First-principles data

crystal	space group	case	theory	remark	highest optical phonon frequency at Γ [cm^-1]
Cd1 Pb4 S1 Se4	I-4m2	-	PET-OMAD-S (machine-learned potential)	without LO-TO splitting	224
I5 Li1 Sn2	C2	+2% uniaxial strain along [100], other dimensions held	r²SCAN	without LO-TO splitting	205
PtAl5	P-3m1	on the lattice of NiAl5	HSE06	without LO-TO splitting	397
RuPb	Pm-3m	-	PET-OMat-S (machine-learned potential)	without LO-TO splitting	130
Cs2 Hg1 Na2 Sb2	R-3m	on the lattice of Cs2Na2HgAs2	HSE06	without LO-TO splitting	217
Br1 Ca1 Cs1 I3 K1	Imm2	-	HSE06	without LO-TO splitting	210
In1 N1 Sc2 Y1	P4/mmm	-0.75% uniaxial strain along [110]	r²SCAN	without LO-TO splitting	469
Au1 O2 Rb5 Te1	P4/mmm	-	HISS	without LO-TO splitting	610
As1 In4 N3	P3m1	-	r²SCAN	without LO-TO splitting	540
Ge1 Mn1 Rh1 Ti1	F-43m	+0.8% biaxial strain in the (001) plane	PBEsol	without LO-TO splitting	263
Au1 Cu1 Mg4	I422	-	LDA	without LO-TO splitting	298
Pb3MgSe2Te2	R3m	on the lattice of Pb3CdSe2Te2	PET-MAD-S 1.6 (machine-learned potential)	without LO-TO splitting	215
Ge2 Pd5 Si3	P4/mmm	-	PBEsol	without LO-TO splitting	311
B2 N1 P1	P-4m2	at 2 GPa	LDA	without LO-TO splitting	936
Ag1 Ga2 Na1 S4	I-4	-	r²SCAN	without LO-TO splitting	366
La1 Lu1 P2	P4/mmm	-	PET-MAD-S 1.6 (machine-learned potential)	without LO-TO splitting	290